We ran r2SCANh on IrLaO₄ (P2₁/c) and found that its formation energy is -2.04 eV/atom.
We ran r2SCAN+rVV10 on Zn₄Co (P2₁3) and found that its formation energy is 0.00 eV/atom.
When Al₃ZnSc₄ (R-3m) is calculated with r²SCAN, the density is 3.56 g/cm³, the energy above competing phases is 0 meV/atom, the cohesive energy is 4.01 eV/atom and the states at Fermi level is 0.43 per eV per atom.
We ran HSE on Ti₇ThPb₈O₃₂ (Fmm2) and found that its formation energy is -1.92 eV/atom.
When Ni2Ir (Immm) is calculated with r2SCAN+rVV10, the density is 14.43 g/cm³, the energy above competing phases is 38 meV/atom, the cohesive energy is 5.78 eV/atom and the states at Fermi level is 0.86 per eV per atom.
We ran HSEsol on BaMg3Cd8Te12 (P1) and found that its volume is 34.6 Å³/atom.
When Zr3N (R-3c) is calculated with r²SCAN, the surface energy of the lowest termination of the easiest face at the N-rich limit is 1.74 J/m² and the work function of the lowest termination of the easiest face at the N-rich limit is 3.68 eV.
We ran r2SCAN+U on Lu2MnTiO6 (P21/c) and found that its bulk modulus is 174 GPa.
When a (111)-oriented surface of ZnMo (Fd-3m) is calculated with r²SCAN, the work function is 4.63 eV.
When PdCo₈Ge₈Te₇ (P1) is calculated with r²SCAN, the bulk modulus is 112 GPa.
When Pd₁₃Fe₃ (Im-3m) is calculated with r²SCAN, the bulk modulus is 186 GPa.
When SnTi₂Hf (Cmcm) is calculated with r²SCAN, the formation energy is -0.34 eV/atom.